DFT results

[PBEsol] rhombohedral ZrHfAl4C5 in R3m, +2% equibiaxial strain in (0001): density of states within about 0.4 eV of the Fermi level = 0.168 states/eV per atom, energy relative to the unstrained cell = 13.35 meV/atom, mean in-plane stress, positive in tension = 8.811 GPa
[PBE] Fe7Co in Cmmm (remark: doubtful: it includes the strain energy of another functional's geometry): formation energy = 0.00 eV per atom
[PBEsol] B2Al3P2As3 in Imm2: formation energy = -0.14 eV per atom
[SevenNet-l3i5+D3(BJ) (machine-learned potential)] ScIn2AlO6 in R3, R3 order with 46% unlike pairs: energy relative to the R3 order with 42% unlike pairs = 0.009 meV/atom
[MACE-MPA-0 (machine-learned potential)] Cu2GaAlO4 in P-3m1: shear modulus (Hill average) = 64.23 GPa, Young's modulus (Hill average) = 168.8 GPa, elastic constant C11 = 232.9 GPa, elastic constant C12 = 79.46 GPa, elastic constant C13 = 86.82 GPa, elastic constant C33 = 445.0 GPa
[PBE] YIn2AlO6 in R3, on the lattice of ScIn2AlO6 (remark: doubtful): hole mass (harmonic mean over directions) = 3.459 m_e
[PET-OMat-S (machine-learned potential)] LiCr3O8 in Pnnm (remark: not the ground state): shear modulus (Hill average) = 35.82 GPa, Young's modulus (Hill average) = 84.27 GPa, Poisson's ratio (Hill average) = 0.176, longitudinal speed of sound in a polycrystal = 5.316 km/s, transverse speed of sound in a polycrystal = 3.332 km/s, elastic Debye temperature = 471.0 K
[r²SCAN] cubic Ti2LaCaO6 in Fm-3m, at 6 gigapascals: density of states within about 0.2 eV of the Fermi level = 0.244 states/eV per atom
[PBEsol] RbP3C5 in Amm2: formation energy = 0.71 eV per atom
[vdW-DF-cx] orthorhombic MgHg4Te5 in Imm2: formation energy = -0.25 eV per atom
[PBE+U] monoclinic VCuOF4 in P2_1/c: magnetic moment = 0.00 μB per atom
[PET-OMat-S (machine-learned potential)] 3R-CaSi2 in R-3m, +1.2% biaxial strain in the (0001) plane: energy relative to the unstrained cell = 3.118 meV/atom, mean in-plane stress, positive in tension = 1.774 GPa